DFT results

Cu2FeF6 (P42/mnm, No. 136) by PBE+U => lattice constant a 4.788 Å, lattice constant c 9.664 Å
CaZnO2 (P3m1, No. 156), (11-20) plane strained biaxially by -4.5% by LDA => lattice constant a 3.407 Å, lattice constant c 5.133 Å, density 4.203 g/cm³, mean distance to the nearest neighbour 1.986 Å, shortest distance from Zn to its first shell of neighbours 1.910 Å, longest distance from Zn to its first shell of neighbours 2.086 Å
ordered Sn0.25Ge0.75Te (Pm, No. 6), (001) plane strained biaxially by +2% by rev-vdW-DF2 => lattice constant a 4.668 Å, lattice constant b 4.351 Å, lattice constant c 11.82 Å, density 5.857 g/cm³, mean distance to the nearest neighbour 2.814 Å, shortest distance from Te to its first shell of neighbours 2.764 Å
orthorhombic cesium lead bromide (Pnma, No. 62), (001) plane strained biaxially by -1.2% by PBEsol => lattice constant a 9.561 Å, lattice constant b 4.488 Å, lattice constant c 16.83 Å, density 5.333 g/cm³, mean distance to the nearest neighbour 3.074 Å, shortest distance from Br to its first shell of neighbours 2.858 Å; vs experiment: CsPbBr3 (perovskite, Pnma): a = 5.874 Å (on the paper's own axes); unstrained CsPbBr3 (orthorhombic, Pnma): density 4.86 g/cm³